Computed values

Compound; Space group; System; Theory; Remark; Result
β-Si3N4; P63/m; pair made of a silicon vacancy defect and an interstitial hydrogen atom (Vac_{Si}–H_{i}), net spin 1 μB at charge -2 and 0 μB at charge -3; r2SCAN meta-GGA; "one charge is never the lowest (negative U); this method missed its lab check"; "triple acceptor level (−2/−3) above Ev 1.82 eV; triple acceptor level (−2/−3) below Ec 3.17 eV"
wurtzite AlN; -; tantalum on the aluminum site (Ta_{Al}), net spin 2 μB at charge 0 and 3 μB at charge -1; DD-r²SCAN; -; "acceptor ionization energy (0/−1) 5.68 eV; acceptor level (0/−1) below Ec 0.97 eV"
Ga3AlP4; P-43m; Ge on Ga's site, an ordered alloy; r²SCAN with HSE06 band edges; this method missed its lab check; "donor level (+1/0) above Ev 2.11 eV; donor ionization energy (+1/0) 0.18 eV"
MgO; Fm-3m; Na on Mg's site next to Na on Mg's site, in its lowest form at each charge; HSE06 hybrid DFT; "the pair may not be bound; not checked against measurements"; "double acceptor level (−1/−2) above Ev 0.98 eV; d(ET − EV)/dp, -1/-2 level 8 meV/GPa; d(EC − ET)/dp, -1/-2 level 56 meV/GPa"
interstitial Co in amorphous Zn2SiO4; -; mean over cells' lowest sites; HSE06 on r²SCAN geometries; "not checked against measurements; a learned potential made the glass; charge or spin leaves the guest in some cells; an electronic state is unsure; inside a band"; acceptor ionization energy (0/−1) 4.41 eV
MgZnO2 (magnesium zinc oxide); Pmc21; ruthenium on the zinc site (Ru_{Zn}), an ordered alloy; G0W0@r²SCAN + r²SCAN relaxation energies; "less sure for a partly filled d or f shell; the host's gap may be too narrow; not converged with the cell's size; not checked against measurements"; double donor level (+2/+1) above Ev 2.36 eV
4H-SiC; P63mc; Ge on Si's site next to Ti on Si's site, on the hexagonal site of Si and the quasi-cubic site of Si, net spin 0 μB at charge 0 and 1 μB at charge -1; r2SCAN meta-GGA; "the pair isn't bound at some charges; one charge would lose its carrier to a band; this method missed its lab check"; "acceptor ionization energy (0/−1) 2.74 eV; acceptor level (0/−1) below Ec -0.13 eV"
Si-I; -; pair made of gold at a substitutional site and nitrogen at a substitutional site (Au_{Si}–N_{Si}), net spin 1 μB at charge +1 and 2 μB at charge 0; HISS; "the spin is unsure; this method missed its lab check"; "donor level (+1/0) above Ev 0.27 eV; donor ionization energy (+1/0) 1.16 eV"
rutile SnO2; P42/mnm; pair made of antimony on the tin site and an oxygen vacancy defect (Sb_{Sn}–Vac_{O}), in its lowest form at each charge; HSE06 hybrid DFT; "the pair may not be bound; its two charges lie on unlike sites or axes; not checked against measurements"; "transition level (+3/+1) above Ev 1.63 eV; d(ET − EV)/dp, +3/+1 level 1 meV/GPa; d(EC − ET)/dp, +3/+1 level 54 meV/GPa"
stibnite (Sb2S3); -; hydrogen on the sulfur site (H_{S}), on the 4c site with 3 Sb neighbours at a mean 2.75 Å; r²SCAN+rVV10 with HSE06 band edges; this method missed its lab check; "transition level (+1/−1) above Ev 1.26 eV; transition level (+1/−1) below Ec 0.57 eV"
anosovite-type Ta3N5; -; silver on the tantalum site (Ag_{Ta}), on the 8f site with 6 N neighbours at a mean 2.09 Å; r²SCAN with HSE06 band edges; less sure for a partly filled d or f shell; "transition level (+4/+2) above Ev 0.31 eV; transition level (+4/+2) below Ec 1.96 eV; transition level (+2/−2) above Ev 1.34 eV; transition level (+2/−2) below Ec 0.93 eV"
zinc blende GaAs; -; gold on the gallium site (Au_{Ga}), net spin 3 μB at charge +1 and 2 μB at charge 0; HSE06 hybrid DFT; "the spin is unsure; one charge would lose its carrier to a band"; "donor level (+1/0) above Ev -0.04 eV; donor ionization energy (+1/0) 1.38 eV"
argutite (GeO2); -; phosphorus on the oxygen site (P_{O}); HSE06 hybrid DFT; "an unsure finite-size correction; the host's gap may be too narrow; not checked against measurements"; "transition level (+7/+5) above Ev 1.03 eV; transition level (+7/+5) below Ec 2.75 eV"
diamond (C); -; pair made of boron at a substitutional site and an interstitial hydrogen atom (B_{C}–H_{i}), net spin 0 μB at charge 0 and 1 μB at charge -1; DD-r²SCAN; the pair isn't bound at some charges; "acceptor ionization energy (0/−1) 4.20 eV; acceptor level (0/−1) below Ec 1.39 eV"
Fe on W's site beside O on Se's site in free-standing monolayer 2H-WSe2; -; -; rev-vdW-DF2; such values missed their lab check; "acceptor ionization energy (0/−1) 1.23 eV; acceptor level (0/−1) below Ec 0.37 eV; position of the 0/-1 defect transition level relative to E_vac -4.09 eV; double acceptor level (−1/−2) above Ev 2.04 eV; double acceptor level (−1/−2) below Ec -0.44 eV; position of the -1/-2 defect transition level relative to E_vac -3.27 eV"
La on Mo's site in free-standing monolayer 2H-MoTe2; -; -; r²SCAN+rVV10 + SOC; such values missed their lab check; "acceptor ionization energy (0/−1) 0.49 eV; acceptor level (0/−1) below Ec 0.55 eV; position of the 0/-1 defect transition level relative to E_vac -4.46 eV; double acceptor level (−1/−2) above Ev 1.09 eV; double acceptor level (−1/−2) below Ec -0.05 eV; position of the -1/-2 defect transition level relative to E_vac -3.85 eV"